Calculated properties

Calculations on Al4PAs2Sb (Cm) with DFT (PBEsol) yield a mass per unit volume of 3.602 g cm⁻³, an average nearest-neighbour interatomic distance of 2.437 Å, a unit cell dimension a of 13.46 Å, a cell length b of 4.062 Å, a c lattice constant of 7.030 Å and an interaxial angle β in the conventional cell of 100.0 deg. Calculations on a freestanding sheet of HfS8SnZr2 (Cm) (1 layer) with PBE+D3(BJ) yield a cleavage energy E_cl of 0.37 J/m2. Calculations on the N3Ti2Zr(001) surface (Immm) (13.8 Å film) with DFT (r2SCAN) yield an average nearest-neighbour interatomic distance of 2.110 Å, a slab thickness between the outermost nuclei of 12.30 Å and a shortest interatomic distance of 2.020 Å. Calculations on a freestanding sheet of S4SnTa (P2/m) (3 layers) with optB88-vdW yield an electron work function of 5.93 eV.